bare Ta(110), surface Ta atom (bonded to 10 Ta, and to F of the adsorbate; 0.1 Å above the adsorbate-free surface's top heavy atom; one of 5 alike) beside reacted NF3 (split into N (on Ta) and 3 × F (on Ta)), coverage 0.81 per nm² / RPBE ΔSCF on r²SCAN+rVV10 geometries (remark: its lab check passed, but had no case like this; other products may be lower) / EB(Ta 4f7/2) (EF = 0, calibrated to one experimental line) 22.22 eV / ΔEB(Ta 4f7/2) relative to the substrate line 0.65 eV